First-principles data

When Mn on the Si site ($\mathrm{Mn_{Si}}$) in 4H-SiC (Wyckoff 2a site, 4-fold coordinated by C, mean neighbour distance 1.88 Å) is calculated with r2SCAN meta-GGA, the Mn–C nearest-neighbour bond length for charge +1 is 1.90 Å, the off-center displacement of Mn (charge state +1) is 0.02 Å, the Mn–C nearest-neighbour bond length for charge 0 is 1.95 Å, the off-center displacement of Mn (charge state 0) is 0.05 Å, the Mn–C nearest-neighbour bond length for charge -1 is 1.99 Å and the off-center displacement of Mn (charge state -1) is 0.02 Å.